First-principles data

At the PBEsol ΔSCF on r²SCAN+rVV10 geometries level, a C atom (bonded to 3 H and N; one of 2 alike) of intact adsorbed HNMe2 on hydroxylated (001) surface of monoclinic HfO₂ with 7.6 bridging OH groups per nm² (adsorbed at a surface density of 0.95 × 10¹⁴ per cm²) (remark: not checked against measurements) shows a C 1s binding-energy shift relative to gas-phase HNMe2 (C bonded to 3 H and N) of -0.88 eV.